GaAs(111)A with a SrMg2Bi2(0001) overlayer, fit 2 by r2SCAN+rVV10 with HSE06 band edges -> valence offset (film less substrate) 0.629 eV, conduction offset (film less substrate) -0.112 eV
SrCO3(100) with a hexagonal BN(0001) overlayer by r2SCAN+rVV10 with HSE06 band edges -> valence offset (film less substrate) 0.640 eV, conduction offset (film less substrate) -0.245 eV
CuInS2(110) with a CuBr(110) overlayer by r2SCAN+rVV10 with HSE06 band edges -> valence offset (film less substrate) -0.488 eV, conduction offset (film less substrate) 0.510 eV
P-4m2 InGaAs2(100) [zincblende (110)] on P-1 Te3SeO8(001) by r2SCAN+rVV10 with HSE06 band edges -> valence offset (film less substrate) 2.72 eV, conduction offset (film less substrate) -0.633 eV
F-43m AlAs(100) on Pnma SrSnO3(010), fit 2 by r2SCAN+rVV10 with HSE06 band edges -> valence offset (film less substrate) 2.92 eV, conduction offset (film less substrate) 1.33 eV
cubic LaAlO3(110) with a La3TaO7(001) overlayer by r2SCAN+rVV10 with HSE06 band edges -> valence offset (film less substrate) 0.578 eV, conduction offset (film less substrate) 0.637 eV
ScPtSb(100) with a tetragonal BaTiO3(100) overlayer by r2SCAN+rVV10 with HSE06 band edges -> valence offset (film less substrate) -3.71 eV, conduction offset (film less substrate) -1.20 eV
AgCuS(001) with a CaF2(111) overlayer by r2SCAN+rVV10 with HSE06 band edges -> valence offset (film less substrate) -4.75 eV, conduction offset (film less substrate) 3.61 eV
P42/mnm MgF2(101) on C2/c ZnSiO3(100) by r2SCAN+rVV10 with HSE06 band edges -> valence offset (film less substrate) -1.52 eV, conduction offset (film less substrate) 2.56 eV
MgCl2(0001) with a NaScO2(10-14) overlayer, fit 2 by r2SCAN+rVV10 with HSE06 band edges -> valence offset (film less substrate) 3.10 eV, conduction offset (film less substrate) 1.88 eV
RbLuO2(0001) with a Mg2GeO4(111) overlayer by r2SCAN+rVV10 with HSE06 band edges -> valence offset (film less substrate) -1.23 eV, conduction offset (film less substrate) -1.15 eV
Y2SiO5(20-1) with an YNiBi(110) overlayer, fit 2 by r2SCAN+rVV10 with HSE06 band edges -> valence offset (film less substrate) 5.04 eV, conduction offset (film less substrate) -1.31 eV
P41212 SiO2(101) on R-3 MgTiO3(01-12), fit 3 by r2SCAN+rVV10 with HSE06 band edges -> valence offset (film less substrate) -0.367 eV, conduction offset (film less substrate) 1.92 eV
NaRhO2(10-14) with a PbTe(100) overlayer by r2SCAN+rVV10 with HSE06 band edges -> valence offset (film less substrate) 0.449 eV, conduction offset (film less substrate) -2.41 eV
I-4 BPO4(100) on I-42d CuAlSe2(110) by r2SCAN+rVV10 with HSE06 band edges -> valence offset (film less substrate) -6.16 eV, conduction offset (film less substrate) 1.16 eV
InGaSb2(100) [zincblende (110)] with a BPO4(100) overlayer by r2SCAN+rVV10 with HSE06 band edges -> valence offset (film less substrate) -5.16 eV, conduction offset (film less substrate) 4.36 eV
F-43m BAs(110) on P4/nmm PbClF(001) by r2SCAN+rVV10 with HSE06 band edges -> valence offset (film less substrate) 3.29 eV, conduction offset (film less substrate) 0.756 eV
P63mc CdS(11-20) on Pm-3m Na3OCl(100) by r2SCAN+rVV10 with HSE06 band edges -> valence offset (film less substrate) 0.361 eV, conduction offset (film less substrate) -1.11 eV
Ca2SnO4(010) with a PbTe(100) overlayer by r2SCAN+rVV10 with HSE06 band edges -> valence offset (film less substrate) 3.14 eV, conduction offset (film less substrate) -0.953 eV
InGaO3(11-20) with a Ge(110) overlayer by r2SCAN+rVV10 with HSE06 band edges -> valence offset (film less substrate) 3.26 eV, conduction offset (film less substrate) 0.630 eV
Sb2S3(100) with a Cu2ZnSnSe4(100) overlayer by r2SCAN+rVV10 with HSE06 band edges -> valence offset (film less substrate) 0.742 eV, conduction offset (film less substrate) -0.280 eV
Sb2Te2Se(0001) with a CaMg2Sb2(10-11) overlayer by r2SCAN+rVV10 with HSE06 band edges -> valence offset (film less substrate) 0.661 eV, conduction offset (film less substrate) 1.63 eV
BaAl2O4(0001) with a MgMoN2(0001) overlayer by r2SCAN+rVV10 with HSE06 band edges -> valence offset (film less substrate) 4.88 eV, conduction offset (film less substrate) 0.520 eV
trigonal Si3N4(10-10) with a NaLuS2(10-14) overlayer by r2SCAN+rVV10 with HSE06 band edges -> valence offset (film less substrate) 0.786 eV, conduction offset (film less substrate) -2.11 eV
NaBr(100) with a SrS(100) overlayer by r2SCAN+rVV10 with HSE06 band edges -> valence offset (film less substrate) 1.58 eV, conduction offset (film less substrate) -0.342 eV
P3221 SiO2(01-11) on P43212 ZnP2(001) by r2SCAN+rVV10 with HSE06 band edges -> valence offset (film less substrate) -3.14 eV, conduction offset (film less substrate) 2.60 eV
Y2MoO6(010) with a HfO2(010) [Pbca] overlayer by r2SCAN+rVV10 with HSE06 band edges -> valence offset (film less substrate) -0.589 eV, conduction offset (film less substrate) 2.09 eV
Cm ScAl3N4(010) [wurtzite (11-20)] on Pm-3m SrTiO3(110) by r2SCAN+rVV10 with HSE06 band edges -> valence offset (film less substrate) 1.00 eV, conduction offset (film less substrate) 2.71 eV
F-43m CdTe(100) on I4/mmm Ba2ZnN2(001) by r2SCAN+rVV10 with HSE06 band edges -> valence offset (film less substrate) -1.01 eV, conduction offset (film less substrate) -0.903 eV
SrH2(100) with an AlGaN2(100) [wurtzite (11-20)] overlayer by r2SCAN+rVV10 with HSE06 band edges -> valence offset (film less substrate) 0.705 eV, conduction offset (film less substrate) 0.883 eV
Si(110) with a CuInS2(110) overlayer by r2SCAN+rVV10 with HSE06 band edges -> valence offset (film less substrate) -0.534 eV, conduction offset (film less substrate) -0.461 eV [experiment: the interface of Si with CuInS2: valence band offset 0.08 eV (in size, core-level XPS)]
P63mc GaN(10-10) on Pmn21 Ag3PS4(110) by r2SCAN+rVV10 with HSE06 band edges -> valence offset (film less substrate) -0.618 eV, conduction offset (film less substrate) 0.285 eV